DFT results

Compound & Functional & Nearest-neighbour distance to Au at the saddle point for the most facile hop [Å] & Height above the topmost atom of the clean surface at the saddle point of the lowest-barrier hop [Å] & Bader charge at the transition state of the lowest-barrier hop [e] & Magnitude of the adatom's Hirshfeld spin moment at the transition state of the lowest-barrier hop [μB] \\
\hline
Y monomer on Au(100) & r²SCAN+rVV10 & 2.59 & 1.69 & 1.75 & 0.00 \\